Calculations on Si(CH2SiH3)2F-CH2SiH3 dissolved in water (before any attack on the bond shown by the dash) with ωB97M-V/SMD//B3LYP-D4 yield a bond order (Wiberg) of the Si–C linkage to the departing fragment of 0.81, an intrinsic atomic orbital (IAO) charge on the Si center of 1.64 e, an IAO atomic charge on the departing C atom of -1.11 e, an ε_HOMO of -10.374 eV and an E_LUMO (possibly a diffuse state) of 1.024 eV.
Calculations on the transition state in the aqueous cleavage of the Si-C bond of SiF3-CH3 (a cluster model of a low-k organosilicate) by HF (no further explicit waters, etchant at 1 mol/L, direct path with no adduct; at this point: Si-F forms, Si-C breaks and H transfer) with ωB97M-V/SMD//B3LYP-D4 yield a bond order (Wiberg) of the Si–C linkage to the departing fragment of 0.56, an intrinsic atomic orbital (IAO) charge on the Si center of 2.06 e, an IAO atomic charge on the departing C atom of -0.94 e and a Wiberg bond order of the Si–F bond being formed of 0.35.
With ωB97M-V/SMD//B3LYP-D4, we obtain for the second transition state in the aqueous cleavage of the Si-C bond of Si(OH)3-CH3 (a cluster model of a low-k organosilicate) by F⁻ with NH4⁺ (3 further explicit waters, etchant at 1 mol/L, its parts already together, associative path; at this point: Si-C breaks and H transfer) a bond order (Wiberg) of the Si–C linkage to the departing fragment of 0.25, an intrinsic atomic orbital (IAO) charge on the Si center of 1.91 e and an IAO atomic charge on the departing C atom of -0.98 e.
With ωB97M-V/SMD//B3LYP-D4, we obtain for the second transition state in the aqueous oxidation of the Si-C bond of Si(OH)3-CH2SiH3 (a cluster model of SiC or SiCO) by H2O2 with F⁻ (3 further explicit waters, etchant at 1 mol/L, its parts already together, multistep oxidation; at this point: C-O forms, Si-C breaks, O-O breaks and H transfer) a bond order (Wiberg) of the Si–C linkage to the departing fragment of 0.49, an intrinsic atomic orbital (IAO) charge on the Si center of 1.79 e and an IAO atomic charge on the departing C atom of -1.00 e.
With ωB97M-V/SMD//B3LYP-D4, we obtain for the first intermediate in the aqueous cleavage of the Si-C bond of Si(OH)3-CH2SiH3 (a cluster model of SiC or SiCO) by HF with H3O⁺ (3 further explicit waters, etchant at 1 mol/L, its parts already together, dissociative path; at this point: with the bond whole) a bond order (Wiberg) of the Si–C linkage to the departing fragment of 0.40, an intrinsic atomic orbital (IAO) charge on the Si center of 1.96 e and an IAO atomic charge on the departing C atom of -1.03 e.
With ωB97M-V/SMD//B3LYP-D4, we obtain for the first transition state in the aqueous cleavage of the Si-C bond of Si(OH)F2-CH2SiH3 (a cluster model of SiC or SiCO) by OH⁻ (3 further explicit waters, etchant at 1 mol/L, associative path; at this point: Si-O forms and 2 H transfers) a bond order (Wiberg) of the Si–C linkage to the departing fragment of 0.77, an intrinsic atomic orbital (IAO) charge on the Si center of 1.89 e, an IAO atomic charge on the departing C atom of -1.13 e and a Wiberg bond order of the Si–O bond being formed of 0.26.
Calculations on the first transition state in the aqueous cleavage of the Si-C bond of Si(CH2SiH3)F2-CH2SiH3 (a cluster model of SiC or SiCO) by HF (3 further explicit waters, etchant at 1 mol/L, associative path; at this point: Si-F forms and H transfer) with ωB97M-V/SMD//B3LYP-D4 yield a bond order (Wiberg) of the Si–C linkage to the departing fragment of 0.82, an intrinsic atomic orbital (IAO) charge on the Si center of 1.79 e, an IAO atomic charge on the departing C atom of -1.11 e and a Wiberg bond order of the Si–F bond being formed of 0.17.
Calculations on the third transition state in the aqueous cleavage of the Si-C bond of SiF3-CH3 (a cluster model of a low-k organosilicate) by water (4 further explicit waters, in pure water, associative path; at this point: Si-C breaks and H transfer) with ωB97M-V/SMD//B3LYP-D4 yield a bond order (Wiberg) of the Si–C linkage to the departing fragment of 0.42, an intrinsic atomic orbital (IAO) charge on the Si center of 1.98 e and an IAO atomic charge on the departing C atom of -0.87 e.